Calculated properties

With r2SCAN+rVV10, we obtain for the (10-14) surface of CsTbS2 in R-3m (ending in S over CsTb) a surface energy per unit area of 0.48 J m-2.

Calculations on a (110)-oriented CsSH surface in No. 87 (terminated by half a plane of Cs2S2, with H beneath) with r2SCAN+rVV10 yield a surface energy per unit area of 0.33 J m-2.

Calculations on a (100)-oriented SnHfO4 surface in No. 65 (O-terminated, with HfSnO2 beneath) with r2SCAN yield a surface energy per unit area of 1.21 J m-2.

Calculations on a (10-10)-oriented alpha-SnPdYb surface (terminated by half a plane of SnPdYb, with Sn beneath) with r2SCAN yield a surface energy per unit area of 1.11 J m-2.

Calculations on a (001)-oriented AgYSe2 surface in No. 113 (terminated by 2 Se, with Y beneath) with r2SCAN yield a surface energy per unit area of 0.51 J m-2.

Calculations on a (100)-oriented Pd2GdSi surface in No. 62 (Gd-terminated, with Si beneath) with r2SCAN yield a surface energy per unit area of 1.51 J m-2.

With r2SCAN+rVV10, we obtain for a (10-14)-oriented Bi2Te3-type In2Te3 surface in No. 166 (In-terminated, with Te beneath) a surface energy per unit area of 0.54 J m-2.

With r2SCAN, we obtain for the (11-1) surface of Ca4RhAg in C2/c (ending in Ca over Ca) a surface energy per unit area of 0.68 J m-2.

With r2SCAN, we obtain for the (110) surface of InAl2N3 in Cmc21 (ending in InAlN over N) a surface energy per unit area of 2.05 J m-2.

With r2SCAN, we obtain for a (131)-oriented NiCeGe2 surface in No. 63 (Ni-terminated, with Ge beneath) a surface energy per unit area of 1.11 J m-2.

Calculations on the (001) surface of LaCoO3 in Pnma (ending in 2 O over O) with r2SCAN yield a surface energy per unit area of 1.55 J m-2.

Calculations on the (011) surface of SnSO4 in P-1 (ending in Sn over 2 O) with r2SCAN+rVV10 yield a surface energy per unit area of 0.32 J m-2.

Calculations on a (110)-oriented Mo3W surface in No. 63 (terminated by 2 Mo, with WMo beneath) with r2SCAN yield a surface energy per unit area of 3.18 J m-2.

Calculations on a (10-11)-oriented CdMg2O3 surface in No. 164 (terminated by half a plane of Cd, with O beneath) with r2SCAN yield a surface energy per unit area of 1.35 J m-2.

With r2SCAN, we obtain for a (100)-oriented K3NpO4(OH)2·2H2O surface in No. 14 (H-terminated, with O and K beneath) a surface energy per unit area of 0.33 J m-2.

Calculations on the (010) surface of HgCd2S3 in Cmc21 (ending in HgCd2S3 over HgCd2S3) with r2SCAN+rVV10 yield a surface energy per unit area of 0.46 J m-2.

With r2SCAN+rVV10, we obtain for the (100) surface of tetragonal InTe in I4/mcm (ending in Te over 2 In) a surface energy per unit area of 0.30 J m-2.

With r2SCAN, we obtain for a (100)-oriented beta-TiAl2O5 surface in No. 63 (TiAl2O5-terminated, with TiAl2O5 beneath) a surface energy per unit area of 1.35 J m-2.

Calculations on a (10-10)-oriented cinnabar HgTe surface (Te-terminated, with Hg beneath) with r2SCAN+rVV10 yield a surface energy per unit area of 0.30 J m-2.

With r2SCAN, we obtain for a (010) slab of anhydrite (CaSO4) (terminated by 2 O, with CaS beneath) a surface energy per unit area of 0.45 J m-2.

With r2SCAN, we obtain for a (10-1)-oriented YAsP4 surface in No. 11 (terminated by As (out of YAs), with Y (out of YAs) and 2 P beneath) a surface energy per unit area of 0.77 J m-2.

With r2SCAN, we obtain for the (001) surface of YPdGa2Al4 in P4/mmm (ending in half a plane of Y over Ga) a surface energy per unit area of 1.13 J m-2.

With r2SCAN+U, we obtain for a (13-1)-oriented Mg2MnP2O8 surface in No. 14 (O-terminated, with O, O and O beneath) a surface energy per unit area of 0.93 J m-2.

With r2SCAN+rVV10, we obtain for a (010)-oriented InSe surface in No. 58 (Se-terminated, with In beneath) a surface energy per unit area of 0.67 J m-2.

Calculations on a (11-20)-oriented InLaO3 surface in No. 185 (InO2-terminated, with La2O2 beneath) with r2SCAN yield a surface energy per unit area of 0.78 J m-2.

With r2SCAN+U, we obtain for the (21-34) surface of CaVO2 in R-3m (ending in CaVO2 over CaVO2) a surface energy per unit area of 1.53 J m-2.

With r2SCAN, we obtain for a (10-1)-oriented IrSr3O6 surface in No. 14 (O-terminated, with O beneath) a surface energy per unit area of 1.18 J m-2.

With r2SCAN, we obtain for the (010) surface of SnP4O11 in Cmce (ending in Sn over 2 O) a surface energy per unit area of 0.22 J m-2.

Calculations on a (010)-oriented C54 Al2Ru surface (Al-terminated, with Ru beneath) with r2SCAN yield a surface energy per unit area of 2.59 J m-2.

Calculations on a (100)-oriented Fe3S surface in No. 82 (Fe-terminated, with S, Fe, Fe and Fe beneath) with r2SCAN yield a surface energy per unit area of 0.94 J m-2.

Calculations on a (011)-oriented KH3S2O8 surface in No. 14 (terminated by 2 O, with H beneath) with r2SCAN yield a surface energy per unit area of 0.18 J m-2.

With r2SCAN+rVV10, we obtain for a (100)-oriented Tl4S3 surface in No. 14 (S-terminated, with 2 Tl beneath) a surface energy per unit area of 0.39 J m-2.